Formula & Symmetry & Case & Method & Remark & Formation energy [eV] \\
\hline
Pd2AuAgSn4 & P-3m1 & neutral C interstitial, 32-atom cell, from the pure elements & PET-OMat-S (machine-learned potential) & - & 3.50 \\
YCu3Ga2 & Cmmm & neutral Ga vacancy, 36-atom cell, from the pure elements & r²SCAN & - & 1.85 \\
MgZn2O3 & P-3m1 & neutral Zn-on-Mg antisite, 48-atom cell, from the pure elements & GGA-PBEsol & - & 2.79 \\
HfSnS4 & P-3m1 & neutral Hf vacancy, 36-atom cell, from the pure elements & r2SCAN+D3(BJ) & - & 7.96 \\
HfRh$_{2}$Cu & P4/mmm, #123 & neutral O at an interstitial site, 32-atom supercell, referenced to the pure elements & rMS-RPBEl & doubtful: it includes the strain energy of another functional's geometry & -0.15 \\
Mg$_{6}$Ga$_{5}$N & R$\bar{3}$c, #167 & neutral Ga vacancy defect (10-fold site), 24-atom supercell, referenced to the pure elements & GAM & doubtful: it includes the strain energy of another functional's geometry & 0.95 \\
Y$_{2}$PdAg & P4/mmm, #123 & neutral Y self-interstitial, 32-atom supercell, referenced to the pure elements & WC & doubtful: it includes the strain energy of another functional's geometry & 3.06 \\
Y$_{4}$AsSe$_{3}$ & Cmmm, #65 & neutral Se self-interstitial, 32-atom supercell, referenced to the pure elements & BEEF-vdW & doubtful: it includes the strain energy of another functional's geometry & 1.90 \\
Ba$_{3}$ScNb$_{2}$O$_{9}$ & P$\bar{3}$m1, #164 & neutral O vacancy defect (next to 1 Nb and 1 Sc), 30-atom supercell, referenced to the pure elements & r²SCAN & - & 6.78 \\
Ta$_{4}$Nb$_{4}$CN$_{3}$ & P3m1, #156 & neutral O at an interstitial site, 48-atom supercell, referenced to the pure elements & SevenNet-l3i5 (machine-learned potential) & - & -2.53 \\
Sc4BiAsSe2 & P2/m & neutral Se vacancy (site 2 of 2), 32-atom cell, from the pure elements & GGA-PBEsol & - & 4.02 \\
Ta2NbSi3C6 & P3m1 & neutral Nb-on-Si antisite (site 1 of 3), 36-atom cell, from the pure elements & r²SCAN & - & 0.82 \\
Hf$_{4}$SnS$_{7}$Se$_{3}$ & P3m1, #156 & neutral Se vacancy defect (site 2 of 3), 45-atom supercell, referenced to the pure elements & r²SCAN & doubtful: it includes the strain energy of another functional's geometry & 3.69 \\
Y$_{9}$Al$_{3}$N$_{2}$ & P$\bar{3}$m1, #164 & neutral antisite Al on the N sublattice, 28-atom supercell, referenced to the pure elements & GGA-PBEsol & - & 7.53 \\
NiCr$_{2}$S$_{4}$ & Fd$\bar{3}$m, #227 & neutral Ni self-interstitial, 28-atom supercell, referenced to the pure elements & GGA-PBEsol & doubtful & 0.22 \\
TiV$_{3}$In$_{2}$C$_{2}$ & P3m1, #156 & neutral vanadium vacancy defect (site 1 of 3), 32-atom supercell, referenced to the pure elements & BLYP & doubtful: it includes the strain energy of another functional's geometry & 2.27 \\
PtSeTe & P3m1, #156 & neutral Pt self-interstitial, 45-atom supercell, referenced to the pure elements & rVV10 & - & 1.10 \\
Rh$_{4}$Co & I4/m, #87 & neutral antisite Co on the Rh sublattice, Co-rich case, periodic cell with 30 atoms & HSE & doubtful: it includes the strain energy of another functional's geometry & -0.41 \\
CaRh$_{6}$As$_{4}$ & P$\bar{6}$m2, #187 & neutral Rh vacancy defect (4-fold site), 33-atom supercell, referenced to the pure elements & HSE & doubtful: it includes the strain energy of another functional's geometry & 1.36 \\
Hf$_{3}$Ti$_{2}$C$_{2}$N$_{3}$ & R$\bar{3}$m, #166 & neutral Hf vacancy defect (next to 6 N), 40-atom supercell, referenced to the pure elements & GGA-PBEsol & - & 2.99 \\
TaCo$_{2}$Ni & P4/mmm, #123 & neutral antisite Ta on the Ni sublattice, 32-atom supercell, referenced to the pure elements & BEEF-vdW & doubtful: it includes the strain energy of another functional's geometry & 2.09 \\
PdF$_{5}$ & C2/c, #15 & neutral F vacancy defect (site 2 of 3), Pd-rich case, periodic cell with 36 atoms & rVV10 & - & 0.08 \\
Si$_{6}$Ge$_{5}$Sn & Pm, #6 & neutral Si vacancy defect (site 1 of 6), 24-atom supercell, referenced to the pure elements & PET-OMat-S (machine-learned potential) & - & 2.47 \\
Sc10As3Se3 & P31m & neutral Sc vacancy (5-fold site), 48-atom cell, from the pure elements & PET-OMat-S (machine-learned potential) & - & 1.21 \\
C15 ZrCo$_{2}$ & - & neutral Zr vacancy defect, Co-rich case, periodic cell with 24 atoms & PET-OMat-S (machine-learned potential) & - & 0.57 \\
FeCo8S8 & Fm-3m & neutral S vacancy (5-fold site), 34-atom cell, from the pure elements & r²SCAN & doubtful: the cell isn't fully relaxed & 4.31 \\
Rb2WClBr5 & I4mm & neutral Br vacancy (site 1 of 2), 36-atom cell, from the pure elements & r²SCAN & doubtful: a missing or small moment may come from starting with too little spin, or none & 2.72 \\
Mg14NiSn & P-6m2 & neutral Mg vacancy (next to 10 Mg and 2 Ni), 32-atom cell, from the pure elements & rMS-RPBEl & doubtful: it includes the strain energy of another functional's geometry & 0.47 \\
Ca4HfNb3N8 & R-3m & neutral N vacancy (next to 3 Ca and 3 Nb), 32-atom cell, from the pure elements & PET-OMat-S (machine-learned potential) & - & 2.94 \\
Hf5AgSn3 & P63/mcm & neutral Hf-on-Sn antisite, 36-atom cell, from the pure elements & GGA-PBEsol & - & 1.81 \\
ordered In$_{0.375}$Ga$_{0.625}$P$_{0.625}$As$_{0.375}$ & Pmm2, #25 & neutral As vacancy defect (next to 2 Ga and 2 In), 32-atom supercell, referenced to the pure elements & MACE-MPA-0 (machine-learned potential) & - & 1.88 \\
ScCu2Al3 & P6/mmm & neutral Sc-on-Cu antisite, 36-atom cell, from the pure elements & HSE & doubtful: it includes the strain energy of another functional's geometry & 2.21 \\